[RPBE on r2SCAN geometries] CHf in Fm-3m, no. 225, Y diffusing by the vacancy mechanism, at a Hf lattice site with a paired Hf vacancy, rich limits bounded by the pure elements or by spontaneously forming vacancies, no competing compounds included (remark: the same calculation in r2SCAN missed its lab check; a lower path may be missing; diffusion in real samples may be far faster): diffusion activation energy at the equilibrium vacancy concentration under Hf-rich conditions = 11.60 eV, diffusion activation energy at the equilibrium vacancy concentration under C-rich conditions = 10.48 eV